DFT results

Crystal; Space group; Case; Method; Remark; Result
hydroxylated α-cristobalite SiO2(101) (single silanols, 4.9 OH/nm²); -; "surface O atom (bonded to Si, and to Mo of the adsorbate; 0.3 Å below the adsorbate-free surface's top heavy atom) beside the adsorbed product of the step O-MoCl4* + AlMe3 → O-MoMeCl3* + AlMe2Cl (earlier: MoCl5 binds at O-H and loses Cl as HCl), adsorption density 0.61 nm⁻²"; r2SCAN+rVV10; the product may have lower forms; "bond length O-Si 1.67 Å; bond length O-Mo (to the adsorbate) 1.80 Å"
amorphous indium gallium zinc oxide with an atomic ratio of In:Ga:Zn = 2:1:2; -; "O atom (bonded to 1 In, 1 Ga and 1 Zn; 2.84 Å from the defect) at interstitial H (charge -1; as H on metal; nearest metals Zn at 1.7 Å, Zn at 1.7 Å, In at 2.7 Å, In at 3.2 Å and Zn at 3.4 Å)"; LAK on r2SCAN geometries; "such values missed their lab check; a learned potential made the glass; usually not the lowest form at this charge"; quadrupole coupling C_Q of ¹⁷O 5.09 MHz
gallium zinc oxide (amorphous, 1 Ga per 5 Zn); -; "Zn atom (neighbours O at 1.85, 1.96, 2.09 and 2.13 Å; nearest metal Zn at 2.80 Å; 5.38 Å from the defect) at an O vacancy (charge +1; the missing O was bonded to 4 Zn; nearest metals Zn at 1.8 Å, Zn at 1.9 Å, Zn at 2.0 Å, Zn at 2.4 Å and Zn at 3.1 Å)"; r²SCAN; "a learned potential made the glass; this form is never the stable one in HSE06"; "net s spin on the atom (in its PAW sphere) 0.003 electrons; net p spin on the atom (in its PAW sphere) 0.002 electrons; net d spin on the atom (in its PAW sphere) 0.002 electrons"
AlN in the B4 (wurtzite) structure; -; (0001) film, +1% biaxial strain, lowest-barrier unconstrained switching path found, 48 f.u.; r²SCAN; not checked against measurements; switching barrier 88.4 meV per formula unit
the Al-rich antiphase boundary on (1 1 1) with displacement vector 1/2[1 -1 1] in CsCl-type RuAl; -; -; RPBE; not checked against measurements; antiphase boundary energy (at the chemical potential of elemental Al) -0.092 J/m²
gas-phase ion-pair dissociation e⁻ + SiH2(C2H4) → SiH(C2H4)⁺ (rearranged) + H⁻ + e⁻; -; -; r2SCAN-D4//ωB97X-D3(BJ); not checked against measurements; thermochemical threshold energy at 0 K 10.12 eV
amorphous In-Zn oxide (In:Zn = 1:1); -; "O atom (bonded to 3 In; 2.07 Å from the defect) at interstitial H (charge +1; as a hydroxyl; nearest metals Zn at 2.3 Å, Zn at 2.5 Å, In at 2.7 Å, Zn at 2.7 Å and In at 2.9 Å)"; LAK on r2SCAN geometries; "such values missed their lab check; a learned potential made the glass; includes a lasting rearrangement of the glass"; quadrupole coupling C_Q of ¹⁷O 4.79 MHz
dissociative (e,2e) reaction of gas-phase RuClBr leading to neutral RuBr and the Cl⁺ ion; -; -; r2SCAN-D4//ωB97X-D3(BJ); not checked against measurements; thermochemical threshold energy at 0 K 17.17 eV
amorphous indium gallium zinc oxide with an atomic ratio of In:Ga:Zn = 1:1:2; -; "Zn atom (bonded to 4 O; 3.29 Å from the defect) at interstitial H (charge -1; as a hydroxyl; nearest metals In at 2.5 Å, In at 2.6 Å, In at 2.8 Å, Zn at 2.8 Å and Ga at 3.0 Å)"; HSE06 on r2SCAN geometries; "such values missed their lab check; a learned potential made the glass; metals trap two of the electrons, and in HSE06 such forms are almost never as stable as charge +1; includes a lasting rearrangement of the glass; the sign means little, as η is near 1"; quadrupole coupling C_Q of ⁶⁷Zn -43.8 MHz
copper (Cu); Fm-3m; sulfur replacing copper at the 60-degree (1/2)⟨110⟩ dislocation, b = 1/2⟨110⟩, ξ ∥ ⟨110⟩, (111) glide plane, defect repeated periodically every 7.6 Å along the line; r2SCAN on PBEsol geometries; this method missed its lab check; binding energy to the dislocation (positive if they attract) 0.25 eV
wurtzite Al0.67Sc0.33N co-doped with Mg (8.33% of cation sites) and Si (8.33% of cation sites); -; unstressed, disorder represented by a single Al24Sc16Si4Mg4N48 quasirandom cell; r2SCAN+rVV10; -; "mean Born effective charge of Mg (perpendicular to c) 1.86 e; mean Born effective charge of Mg (along c) 2.02 e; mean Born effective charge of N (perpendicular to c) -2.75 e; mean Born effective charge of N (along c) -2.91 e"
gas-phase dissociative electron attachment e⁻ + MoCp2Cl2 → MoCpCl2⁻ + Cp; -; -; ωB97M-V//ωB97X-D3(BJ); not checked against measurements; thermochemical threshold energy at 0 K 0.76 eV
molybdenum disilicide (MoSi2); I4/mmm; unsupported 0.68-nm-thick nanosheet with (110) faces, made, 3 atomic layers thick, top surface covered by an ordered oxygen overlayer at 5.6 atoms nm⁻², T = 300 K, current ∥ [1-1-1]; r²SCAN; not checked against measurements; "ballistic conductance per width (Fermi level shifted by -0.2 eV) 3.48 G₀/nm; ballistic conductance per width (Fermi level shifted by -0.1 eV) 3.04 G₀/nm; ballistic conductance per width (Fermi level shifted by +0.1 eV) 3.54 G₀/nm; ballistic conductance per width (Fermi level shifted by +0.2 eV) 3.89 G₀/nm"
gallium zinc oxide (amorphous, 1 Ga per 2 Zn); -; "Zn atom (bonded to 4 O; 2.42 Å from the defect) at interstitial H (charge -1; as a hydroxyl; nearest metals Zn at 2.4 Å, Ga at 2.4 Å, Zn at 2.4 Å, Zn at 2.7 Å and Zn at 2.7 Å)"; HSE06 on r2SCAN geometries; "such values missed their lab check; a learned potential made the glass; metals trap two of the electrons, and in HSE06 such forms are almost never as stable as charge +1"; quadrupole coupling C_Q of ⁶⁷Zn -12.7 MHz
gas-phase dissociative electron attachment e⁻ + InMePh → InMe + Ph⁻; -; -; r2SCAN-D4//ωB97X-D3(BJ); not checked against measurements; thermochemical threshold energy at 0 K 0.63 eV
gas-phase reaction Co(dmp)2 → Co(dmp) + dmp; -; dmp: 3-dimethylaminopropyl; a collision-limit estimate on ωB97M-V//PBE0-D3(BJ); "not checked against measurements; a ground state's spin is unsure"; "log10 of an upper bound on the high-pressure rate constant in s⁻¹ (200 °C) -10.9; log10 of an upper bound on the high-pressure rate constant in s⁻¹ (300 °C) -5.0; log10 of an upper bound on the high-pressure rate constant in s⁻¹ (400 °C) -0.9"
Mo(cyclo[CCHCHCHCHCH])(C6H6) adsorbed on Mo(110) precovered with 11.4 O per nm²; -; simulation cell of 1.75 nm² in the surface plane; rev-vdW-DF2; "the layer rearranges into a higher form than its reference, and a lower one may exist; the layer has a lower arrangement that the search missed"; "net Bader charge on the adsorbate 0.26 e; work function change on adsorption -1.33 eV; highest harmonic wavenumber of the adsorbate 3129 cm-1"
underdense amorphous InGaZnO4 of density 5.53 g/cm³; -; "In atom (neighbours O at 2.05, 2.09, 2.11, 2.15 and 2.49 Å; nearest metal Ga at 3.04 Å; 3.69 Å from the defect) at an O vacancy holding one H (charge 0; as H on metal; the missing O was bonded to 2 In and 1 Zn; nearest metals Zn at 1.9 Å, In at 2.2 Å, In at 2.2 Å, In at 3.2 Å and Zn at 3.2 Å)"; r²SCAN; "not checked against measurements; a learned potential made the glass; it may ionize in a larger cell; this method's Ga and In couplings were 30 to 70% too small in two measured radicals; the isotropic part lacks core polarization; this form is never the stable one in HSE06"; "isotropic ¹¹⁵In hyperfine coupling 69.2 MHz; principal ¹¹⁵In hyperfine value (smallest in size) 67.8 MHz; principal ¹¹⁵In hyperfine value (middle in size) 68.0 MHz; principal ¹¹⁵In hyperfine value (largest in size) 71.8 MHz"
CHF3 adsorbed on β-Si3N4(0001) with 6.0 OH and 6.0 NH per nm²; -; coverage 0.67 per nm², intact; ωB97M-V//r2SCAN+rVV10; "not checked against measurements; the surface is metastable, as it has a lower form"; adsorption energy (negative if bound) -0.34 eV
monoclinic HfO2; P21/c; C on O's site next to interstitial H, on the O site with 4 Hf neighbours at a mean 2.20 Å, net spin 1 μB at charge -2 and 0 μB at charge -3; r²SCAN; "one charge is never the lowest (negative U); the pair isn't bound at some charges"; "mass-weighted displacement ΔQ between the charge states (-2/-3) 2.42 amu^½ Å; largest displacement of an atom between the charge states (-2/-3) 0.10 Å"
the aqueous cleavage of the Si-O bond of Si(OH)3-OSiH3 (a cluster model of SiO2) by H2SO4; -; 3 further explicit waters, etchant at 1 mol/L, its parts already together, associative path; ωB97M-V/SMD//B3LYP-D4; this method missed its lab check; "electronic energy of the reactant complex relative to the separated reactants -53.9 kJ/mol; electronic energy of the first transition state relative to the separated reactants (Si-O forms and 2 H transfers) -3.6 kJ/mol; electronic energy of the intermediate relative to the separated reactants (adduct) -18.2 kJ/mol; electronic energy of the second transition state relative to the separated reactants (Si-O breaks) -4.6 kJ/mol; electronic energy of the product complex relative to the separated reactants -29.6 kJ/mol"
amorphous indium gallium zinc oxide with an atomic ratio of In:Ga:Zn = 1:3:2; -; "In atom (neighbours O at 2.03, 2.03, 2.04 and 2.09 Å; nearest metal Zn at 2.91 Å; 4.6 Å from the defect) at an O vacancy (charge +1; the missing O was bonded to 2 Ga and 1 Zn; nearest metals Ga at 1.9 Å, Ga at 1.9 Å, Zn at 2.8 Å, Ga at 3.2 Å and Ga at 3.3 Å)"; HSE06 on r2SCAN geometries; "not checked against measurements; a learned potential made the glass; this method's Ga and In couplings were 30 to 70% too small in two measured radicals; the isotropic part lacks core polarization; this form is never the stable one in HSE06"; "isotropic ¹¹⁵In hyperfine coupling 40.3 MHz; principal ¹¹⁵In hyperfine value (smallest in size) 35.9 MHz; principal ¹¹⁵In hyperfine value (middle in size) 36.1 MHz; principal ¹¹⁵In hyperfine value (largest in size) 48.8 MHz"
single H substituting for one O in amorphous In–Zn oxide of composition In:Zn = 1:3; -; averaged over sites, E_F = CBM, ½O2 and ½H2 references; HSE06; "a learned potential made the glass; not checked against measurements; some of its traps are shallow in r2SCAN, and may ionise in a larger cell"; formation energy (charge -1) 4.90 eV
hydroxylated monoclinic ZrO2(-111) facet bearing 4.5 bridging OH groups per square nanometer; -; reaction O-H* + HfCp(OMe)3 → O-Hf(OMe)3* + CpH (HfCp(OMe)3 = (cyclopentadienyl)trimethoxohafnium), lateral cell area: 1.33 nm²; r2SCAN+rVV10; not checked against measurements; "reaction energy (from the separated reactants to the adsorbed products) -3.23 eV; reaction energy (from the separated reactants to the separated products) -2.55 eV; desorption energy of the gaseous product 0.69 eV"